Q: What does the study of adsorption in BEEF-vdW (on RPBE's structures) give for a (001)-oriented ZrHfSb surface (I4/mmm, no. 139) (slab: large)?
A: The spread of the adsorption energy of CO over BEEF-vdW's ensemble is 0.29 eV.

Task: estimate the the study of adsorption in BEEF-vdW (on RPBE's structures) result for a (100)-oriented IrV6Ge surface (Pm-3, no. 200).
Answer: spread of the adsorption energy of CO over BEEF-vdW's ensemble 0.21 eV